crystal, space group, functional, magnetisation [T]
Mg8Mo16O31N, "Cm, monoclinic", r²SCAN+U, 0.09